bcc barium metal by LAK => G_iso 5.39 GPa, isotropic Young's modulus 13.6 GPa, isotropic Poisson's ratio 0.258, stiffness matrix element C11 13.0 GPa, stiffness matrix element C12 7.6 GPa, stiffness matrix element C13 7.6 GPa; vs measured: shear modulus 4.86 GPa (A2, 298 K), Young's modulus 12.7 GPa (293 K, low reliability), Poisson's ratio 0.28 (A2, 298 K), C11 12.6 GPa (single crystal), C12 8 GPa (single crystal)
CuAs2O4 (P42/mbc) by rVV10 => bulk modulus B 36 GPa